Simulation summary

Within r²SCAN, YAlO₃ perovskite (120) is found to have a surface energy of 1.82 J/m².
Within r²SCAN, monoclinic Ho₃ONSe₂ (201̄) in C2/m, No. 12 is found to have a surface energy of 0.61 J/m².
monoclinic Be₂Ge₂AsP₃ (101) in C2, No. 5 was studied in r2SCAN+rVV10, where its surface energy equals 1.28 J/m².
Within r2SCAN+U+rVV10, β′-MoO₃ (010) in P2₁/c, No. 14 is found to have a surface energy of 0.53 J/m².
Within r²SCAN, orthorhombic PrPd₂Cu₃ (001) in Imm2, No. 44 is found to have a surface energy of 1.42 J/m².
Within r²SCAN, hexagonal Na₂O₂ (112̄0) in P6̄2m, No. 189 is found to have a surface energy of 0.63 J/m².
Within r²SCAN, cubic HfNi₄Au (311) in F4̄3m, No. 216 (ISPIN = 1) is found to have a surface energy of 2.41 J/m².
The (102) surface of SrCaGe in Pnma was studied in r²SCAN, where its surface energy equals 0.77 J/m².
triclinic Cu₈Sn₃GeS₁₂ (121̄) in P1, No. 1 was studied in r²SCAN, where its surface energy equals 0.38 J/m².
rhombohedral Hf₄C₃P (011̄8) in R3̄m, No. 166 was studied in r²SCAN, where its surface energy equals 1.49 J/m².
monoclinic NiIr₃Ge₄ (101̄) in Pm, No. 6 (ISPIN = 1) was studied in r²SCAN, where its surface energy equals 1.70 J/m².
Within r²SCAN, WC-type ZrSe (101̄1) in P6̄m2, No. 187 is found to have a surface energy of 1.41 J/m².
The (100) surface of A15 Mo3Al in Pm-3n was studied in r²SCAN, where its surface energy equals 2.96 J/m².
Within r²SCAN, tetragonal Fe₈Co (210) in I4/mmm, No. 139 is found to have a surface energy of 2.61 J/m².
Within r²SCAN, tetragonal Ag₂CuSbS₄ (102) in I4̄2m, No. 121 is found to have a surface energy of 0.33 J/m².
Within r²SCAN, rhombohedral Ta₂Nb₃Mo₂ (202̄5) in R3̄m, No. 166 is found to have a surface energy of 2.85 J/m².
chalcopyrite LiGaTe₂ (110) was studied in r²SCAN, where its surface energy equals 0.33 J/m².
The (010) surface of Fe2P2O7 in P-1 was studied in r²SCAN, where its surface energy equals 0.64 J/m².
hexagonal Ni₂HfSb (112̄0) in P6₃/mmc, No. 194 (ISPIN = 1) was studied in r2SCAN+rVV10, where its surface energy equals 1.98 J/m².
The (311) surface of Ti2Rh6B in Fm-3m was studied in r²SCAN, where its surface energy equals 2.54 J/m².
The (10-14) surface of LiDySe2 in R-3m was studied in r2SCAN+rVV10, where its surface energy equals 0.59 J/m².
Within r²SCAN, orthorhombic DyNiGe₂ (131) in Cmcm, No. 63 (ISPIN = 1) is found to have a surface energy of 1.09 J/m².
rhombohedral La₂MgGeO₆ (112̄0) in R3̄, No. 148 was studied in r²SCAN, where its surface energy equals 1.23 J/m².
Within r²SCAN, hexagonal YScAl (112̄0) in P6₃/mmc, No. 194 is found to have a surface energy of 1.18 J/m².
The (10-14) surface of BaPb(BO3)2 in R-3 was studied in r²SCAN, where its surface energy equals 0.60 J/m².
Within r²SCAN, monoclinic Ba₁₇PbCr₁₂S₃₆ (010) in C2, No. 5 is found to have a surface energy of 0.58 J/m².
Within r²SCAN, trigonal RuIr₂Si₂ (101̄2) in P3̄m1, No. 164 is found to have a surface energy of 2.23 J/m².
tetragonal YAg₄Al₂ (110) in I4/mmm, No. 139 was studied in r²SCAN, where its surface energy equals 1.05 J/m².
cubic ZrNi₄Sn (100) in F4̄3m, No. 216 (ISPIN = 1) was studied in GGA-PBEsol, where its surface energy equals 1.86 J/m².
Within r²SCAN, chalcopyrite MgSiAs₂ (110) is found to have a surface energy of 0.73 J/m².
monoclinic Ag₅Ga (131̄) in C2/m, No. 12 was studied in r2SCAN+rVV10, where its surface energy equals 1.13 J/m².
tetragonal NdCoGaH (103) in P4/nmm, No. 129 was studied in r²SCAN, where its surface energy equals 1.24 J/m².